{"formula": "methylated amorphous SiO2 (a model of SiOCH), with 2.8 Si-CH3 and 1.4 OH per nm²", "case": "reaction O-H* + Ru(EtCp)(dmpd) → O-Ru(EtCp)* + Hdmpd (Ru(EtCp)(dmpd) = (2,4-dimethylpentadienyl)(ethylcyclopentadienyl)ruthenium) at a full inhibitor layer of (dimethylamino)trimethylsilane (bound by SiMe3(NMe2) + H* → SiC3H9* + C2H7N; 0.7 per nm²), 1.45 nm² cell, gas at 10 Pa", "xc": "transition-state theory on r²SCAN+rVV10", "remark": "not checked against measurements; from a constrained structure, not a true saddle; one patch of a glass that a learned potential made; the slab may have a lower form; the top may be a constrained point on the way into the layer; with estimated vibrations", "log10(r_net / s⁻¹) per site at 150 °C, competing reactions neglected": -16.2, "log10(r_net / s⁻¹) per site at 250 °C, competing reactions neglected": -12.5, "log10(r_net / s⁻¹) per site at 350 °C, competing reactions neglected": -10.5}
{"formula": "clean (110) surface of tungsten", "case": "reaction HfCp(NMe2)3 → C11H22HfN3* + H* (by C-H scission; HfCp(NMe2)3 = (cyclopentadienyl)tris(dimethylamido)hafnium) at a full inhibitor layer of isopropanol (bound by iPrOH → C3H7O* + ½ H2; 4.0 per nm²), less one molecule per cell,, 1.48 nm² periodic slab, gas held at 10 Pa", "xc": "transition-state theory on r²SCAN+rVV10", "remark": "not checked against measurements; a structure isn't fully relaxed; an unconfirmed saddle; assumes that the H is carried off; with estimated vibrations", "log10(r_net / s⁻¹) per site at 150 °C, competing reactions neglected": -8.5, "log10(r_net / s⁻¹) per site at 250 °C, competing reactions neglected": -8.3, "log10(r_net / s⁻¹) per site at 350 °C, competing reactions neglected": -8.1}
{"formula": "clean (111) surface of copper", "case": "reaction Hf(OtBu)4 → C16H35HfO4* + H* (by C-H scission; Hf(OtBu)4 = tetrakis(tert-butoxo)hafnium) at a full inhibitor layer of pyridine (bound by pyridine → C5H4N* + ½ H2; 4.7 per nm²), less one molecule per cell,, 1.48 nm² periodic slab, gas held at 10 Pa", "xc": "transition-state theory on optB88-vdW//r²SCAN+rVV10", "remark": "not checked against measurements; assumes that the H is carried off; with estimated vibrations", "log10(r_net / s⁻¹) per site at 150 °C, competing reactions neglected": -11.9, "log10(r_net / s⁻¹) per site at 250 °C, competing reactions neglected": -10.7, "log10(r_net / s⁻¹) per site at 350 °C, competing reactions neglected": -9.8}
{"formula": "amorphous Al2O3 with 7.2 OH/nm²", "case": "reaction O-H* + GaMe3 → O-GaMe2* + CH4 (GaMe3 = trimethylgallium) at a full inhibitor layer of (dimethylamino)trimethylsilane (bound by SiMe3(NMe2) + H* → SiC3H9* + C2H7N; 2.7 per nm²), less one molecule per cell,, 1.11 nm² periodic slab, gas held at 10 Pa", "xc": "transition-state theory on r²SCAN+rVV10", "remark": "not checked against measurements; one patch of a glass that a learned potential made; the slab has a lower form; with estimated vibrations", "log10(r_net / s⁻¹) per site at 150 °C, competing reactions neglected": 4.4, "log10(r_net / s⁻¹) per site at 250 °C, competing reactions neglected": 4.3, "log10(r_net / s⁻¹) per site at 350 °C, competing reactions neglected": 4.2}